Within r2SCAN+rVV10, wurtzite Al0.75Sc0.25N with Hf on 18.8% of the cation sites and compensating vacancies on 6.25% of the cation sites (stress-free, one quasi-random Al24Sc12Hf9N48 cell) is found to have an effective number of nearest neighbors of Al of 3.9, an average first-shell bond length of Al of 1.920 Å, an effective number of nearest neighbors of Hf of 4.6, an average first-shell bond length of Hf of 2.094 Å, an effective number of nearest neighbors of Sc of 4.4 and an average first-shell bond length of Sc of 2.114 Å.
Within hybrid DFT (HSE06), adjacent Se vacancies in the same plane of free-standing monolayer 1T-ZrSe2 (remark: the spin is unsure; may be a broken-symmetry spin state; a carrier spreads over the cell; such sites, shapes and spins missed their lab check) is found to have a N_↑ − N_↓ (q = 0) of 0.0 Bohr magnetons.